Computed values

formula & case & functional & remark & ¹⁷O QCC (C_Q) [MHz] \\
\hline
non-crystalline InGaZnO4 formed by cooling at 270 kelvin per picosecond & O atom (bonded to 4 In; 3.27 Å from the defect) at an O vacancy (charge 0; the missing O was bonded to 2 In and 2 Zn; nearest metals In at 1.4 Å, Zn at 2.0 Å, Zn at 2.0 Å, Zn at 3.3 Å and Ga at 3.3 Å) & LAK on r2SCAN geometries & such values missed their lab check; a learned potential made the glass; the structure isn't a minimum in HSE06; includes a lasting rearrangement of the glass & 1.42 \\